First-principles data

formula & space group & case & method & remark & result & expt. \\
\hline
C$_2$SeSnZr$_4$ & P$\bar{6}$m2, hexagonal & -1.5% biaxial strain in the (0001) plane & SevenNet-l3i5 (machine-learned potential) & - & strain energy 5.704 meV/atom; mean biaxial stress (tension positive) -3.599 GPa & - \\
Pb2SnZnS4 & Pm & - & TASK & - & threshold energy for strong absorption (10 per micrometer) 3.199 eV; optical reflectivity at a wavelength of 589 nm 19.55 %; 589 nm refractive index 2.586; extinction coefficient at 589 nm 0.000; 193 nm refractive index 1.902; extinction coefficient at 193 nm 2.080 & - \\
scheelite yttrium niobate & - & at 8 GPa & DFT-r2SCAN & - & lattice parameter a 5.126 Å; unit cell dimension c 10.72 Å; density 5.796 g cm⁻³; average distance from each atom to its closest neighbor 1.940 Å; shortest Nb nearest-neighbour distance 1.869 Å; longest Nb–X distance (X = first-shell neighbor) 1.869 Å & YNbO4 (fergusonite, tetragonal, I41/a) at ambient pressure: density = 5.7 g/cm³ (natural mineral); YNbO4 (scheelite, I41/a) at ambient pressure: a = 5.16, c = 10.91 Å \\
GeN & Pnnm, orthorhombic & - & WC & - & Θ$_D$ (elastic) 434.6 K & - \\
MoPbV$_2$ & Ama2, orthorhombic & - & SevenNet-0 (machine-learned potential) & - & G$_H$ 31.43 GPa; polycrystalline Young's modulus (Hill) 88.40 GPa; Poisson's ratio (Hill) 0.406; longitudinal sound velocity v$_l$ (polycrystalline) 4.390 km/s; shear sound speed (polycrystalline) 1.745 km/s; Θ$_D$ (elastic) 232.2 K & - \\
GeLi$_2$S$_4$Zn & Aem2, orthorhombic & - & DFT-PBEsol & - & E$_f$ -0.90 eV per atom & - \\
Ga$_2$O$_6$SnZn & R3, rhombohedral & - & DFT-HSE06 & - & density 6.646 g cm⁻³; average distance from each atom to its closest neighbor 1.952 Å; lattice parameter a 5.138 Å; unit cell dimension c 13.76 Å; average of the 6 shortest interatomic distances from the Ga site 2.018 Å & - \\
Se$_6$SnVZr & P3m1, trigonal & - & DFT (LDA) & - & mean density of states in a window of roughly ±0.2 eV centred on E$_F$ 0.405 states/eV per atom; electron spin polarization in an energy window around E$_F$ 62.69 %; highest spin magnetic moment among all atomic sites 1.242 μB & - \\
Al$_2$InP$_5$Sb$_2$ & C222$_1$, orthorhombic & - & vdW-DF-C09 & - & mean density of states in a window of roughly ±0.4 eV centred on E$_F$ 0.383 states/eV per atom & - \\
Pd2Te3 & R-3m & - & SG4 & doubtful: it includes the strain energy of another functional's geometry & E$_f$ -0.35 eV per atom & - \\
Rb2TeCl4Br2 & I4/mmm & - & DFT-PBEsol & - & E$_f$ -1.29 eV per atom & - \\
Tl2TaSCl5 & I4mm & - & BLYP & - & directionally averaged hole effective mass (harmonic mean) 3.022 mₑ & - \\